| Crystal | Symmetry | System | Theory | Remark | Result |
|---|---|---|---|---|---|
| conversion of adsorbed CHCHCHCHCHCHO and adsorbed oxygen into adsorbed CHCHCCHCHCHO and adsorbed OH on Rh(100) | - | - | RPBE//rev-vdW-DF2 | not checked against measurements | reaction energy (each species adsorbed separately) -0.06 eV |
| HfO2 | Pca2_1 | complex of Hf-site Y and Hf-site Si, ground-state structure at each charge state q | DFT-HSE06 | the pair may not be bound; not checked against measurements | change in formation energy at a hydrostatic volume change of -1.5% (charge -3, Fermi level at the valence band top) 338 meV; change in formation energy at a hydrostatic volume change of +1.5% (charge -3, Fermi level at the valence band top) -324 meV; change in formation energy at -2% biaxial strain in the (001) plane (charge -3, Fermi level at the valence band top) 603 meV; change in formation energy at +2% biaxial strain in the (001) plane (charge -3, Fermi level at the valence band top) -715 meV; change in formation energy at -1% strain under uniaxial stress along [100] (charge -3, Fermi level at the valence band top) 52 meV; change in formation energy at +1% strain under uniaxial stress along [100] (charge -3, Fermi level at the valence band top) -70 meV |
| SiIN(CH3)2 adsorbed on Si-terminated Mo5Si3(110) | - | - | r²SCAN+rVV10//rev-vdW-DF2 | the same calculation in rev-vdW-DF2 missed its lab check | formation energy (against CH4(g), NH3(g), SiH4(g), HI(g) and H2(g)) -0.42 eV |
| Ta-doped InGaZnO4 (R3m, 4% of In sites, 4.9×10²⁰ cm⁻³) | - | crystalline, Ga and Zn in distinct layers, ordered neutral dopants, lattice constants fixed at pristine r2SCAN values, SOC neglected | DFT-r2SCAN | the same calculation in HSE06 missed its lab check; the Fermi level is uncertain | Fermi level above the valence band edge 2.787 eV; rise of the absorption edge 1.044 eV |
| gaseous TMDSO | - | name: 1,1,3,3-tetramethyldisiloxane | binary-encounter-Bethe (BEB) theory on G0W0 levels//ωB97X-D3(BJ) | not checked against measurements | total electron-impact ionization cross section at 12 eV 0.401 Å²; total electron-impact ionization cross section at 15 eV 2.33 Å²; total electron-impact ionization cross section at 20 eV 7.52 Å²; total electron-impact ionization cross section at 30 eV 14.8 Å²; total electron-impact ionization cross section at 50 eV 20.4 Å²; total electron-impact ionization cross section at 70 eV 21.4 Å² |
| perovskite CaTiO3 with 4 Ba for Ca and 4 Hf for Ti in 8 formula units | - | one quasi-random cell, stress-free, space group P1, pseudocubic axes a ≤ b ≤ c | r²SCAN+rVV10 | not checked against measurements | lattice constant a 3.979 Å; lattice constant b 4.000 Å; lattice constant c 4.055 Å; volume per formula unit 64.54 Å³ |
| wurtzite ZnO | P6_3mc | complex of an O vacancy defect and O-site S, charge +1, spin 1/2, about Cs symmetry, nucleus: Zn with 3 O at 1.93 to 1.94 Å, 3.07 Å from the atom with the most spin, mean of 2 alike | DFT-HSE06 | this charge is never the stable one | quadrupole coupling eQVzz/h of ⁶⁷Zn 41.5 MHz; field-gradient asymmetry η 0.09; net spin on the atom (in its Voronoi cell) 0.170 electrons; net s spin on the atom (in its PAW sphere) 0.019 electrons; net p spin on the atom (in its PAW sphere) 0.029 electrons; net d spin on the atom (in its PAW sphere) 0.008 electrons |
| aqueous cleavage of the Si-O bond of Si(OH)3-OB(OH)3⁻ (a cluster model of borosilicate glass) by HF with H3PO4 | - | 3 additional explicit water molecules, 1 M preassociated etchant, alternative associative pathway, not the lowest path found | ωB97M-V/C-PCM//B3LYP-D4 | this method missed its lab check | Gibbs energy barrier at 25 °C (largest rise from the reactants or any minimum reached first) 60.8 kJ/mol |